Simulation summary

[r2SCAN meta-GGA] MoSe2, sheet: mean 2D Young's modulus = 110.5 N/m
[PET-MAD-S 1.6 (machine-learned potential)] InS, sheet: mean 2D Young's modulus = 56.02 N/m
[MACE-MPA-0 (machine-learned potential)] InBiPBr, sheet: mean 2D Young's modulus = 22.89 N/m
[RPBE] CaBr2, sheet: mean 2D Young's modulus = 19.73 N/m
[DFT (PBE)] BAs, sheet: mean 2D Young's modulus = 116.2 N/m
[SevenNet-l3i5 (machine-learned potential)] Sb2SeTe2, sheet: mean 2D Young's modulus = 37.91 N/m
[DFT (PBE)] MoS2, sheet: mean 2D Young's modulus = 123.6 N/m
[GFN1-xTB (tight binding)] GaN, sheet: mean 2D Young's modulus = 59.50 N/m
[DFT (PBEsol)] Al2MgSe4, sheet: mean 2D Young's modulus = 92.50 N/m
[DFT (PBE)] PbI2, sheet: mean 2D Young's modulus = 13.35 N/m
[r2SCAN meta-GGA] NbS2I2, sheet: mean 2D Young's modulus = 41.75 N/m
[BLYP] PbSe, sheet: mean 2D Young's modulus = 42.46 N/m